Simulation summary

According to DFT (r2SCAN), CuAlGeS4 (space group I-4) (at 300 K) has a κ_lat (a axis) of 8.4 W m⁻¹ K⁻¹, a κ_L,b of 8.4 W m⁻¹ K⁻¹ and a LTC along the c-axis of 11 W m⁻¹ K⁻¹.
According to HSE06 + spin-orbit coupling, electrons in GeOSe (space group P21/c) has a S at carrier concentration 1e+18 cm⁻³ and T = 600 K of -505 μV K⁻¹, a S at carrier concentration 1e+19 cm⁻³ and T = 600 K of -311 μV K⁻¹, a S at carrier concentration 1e+20 cm⁻³ and T = 600 K of -143 μV K⁻¹ and a S at carrier concentration 1e+21 cm⁻³ and T = 600 K of -42 μV K⁻¹.